Simulation summary

r²SCAN+rVV10 run on pristine Ru(0001), reaction HfCp(NMe2)3 → C11H22HfN3* + H* (by C-H scission; HfCp(NMe2)3 = (cyclopentadienyl)tris(dimethylamido)hafnium) at a full inhibitor layer of acetic acid (bound by AcOH → C2H3O2* + ½ H2; 7.6 per nm²), less one molecule per cell,, surface cell area 1.57 nm² finished: Bader charge of the reacting Ru atom at the transition state = 0.07 e, Bader charge of the reacting C atom at the transition state = 0.62 e, Bader charge of the reacting H atom at the transition state = -0.19 e